* cubic MgLiSn [F-43m]: PBEsol mean atomic volume 21 Å³/atom
* InN, +2% (10-10) biaxial strain: PBE+D3 strain energy 7.777 meV/atom, average in-plane normal stress (+ tensile, − compressive) 4.143 GPa
* cubic perovskite SrNbO3 [Pm-3m], -1% biaxial strain in the (001) plane: PBE volumetric mass density 5.741 g cm⁻³, mean NN distance 2.184 Å, minimum first-shell distance around Sr 2.843 Å, maximum first-shell bond length around strontium 2.867 Å, out-of-plane strain normal to (001) 0.648 %
* RuPdGe [P4/nmm], +1.5% biaxial strain in the (001) plane: PBEsol net spin moment 0.0 Bohr magnetons per atom
* Ti3SiO8 [C2/m], +1% biaxial strain in the (001) plane: GFN1-xTB (tight binding) strain energy 1.877 meV/atom, average in-plane normal stress (+ tensile, − compressive) 3.367 GPa
* Ga2AlP3 [P3m1], +2.4% uniaxial strain along [1-100], other dimensions held: HSE06@PBE theoretical bandgap energy 2.2 eV
* tetragonal KLaCr2O6 [P4/mmm], under 4 GPa pressure: PBE net spin moment 0.4 Bohr magnetons per atom
* tetragonal TiMoIr3Co3 [P-4m2], +1% (001) biaxial strain: PBE electronic density of states near the Fermi level (within about 0.2 eV) 0.730 states/eV per atom, strain energy 3.542 meV/atom, average in-plane normal stress (+ tensile, − compressive) 4.319 GPa
* trigonal NiAl2 [P-3m1]: PBE mean atomic volume 14 Å³/atom
* KLaTi2O6 [P4/mmm]: HSE06 (remark: doubtful: it includes the strain energy of another functional's geometry) ΔE vs. Amm2 order 21.57 meV/atom
* monoclinic MgZnO2 [Pm], +2% (010) biaxial strain: vdW-DF-cx CBM effective mass 0.25 mₑ
* SnSi5C6 [P3m1], -2.4% biaxial strain in the (0001) plane: PBE+D3 theoretical lowest direct bandgap 2.269 eV
* rutile SnO2: HSE06 theoretical lowest direct bandgap 2.651 eV; vs experimental value: band gap = 3.54 eV (tetragonal, 300 K)
* TaTi3Si4 [Pmmm]: WC electronic density of states near the Fermi level (within about 0.2 eV) 0.580 states/eV per atom
* AgCu2Sn [F-43m], at 8 GPa: PET-OMat-S (machine-learned potential) mean atomic volume 15 Å³/atom
* trigonal Cd2Mg6S5Se3 [P3m1], -1.5% (0001) biaxial strain: PBEsol theoretical bandgap energy 1.3 eV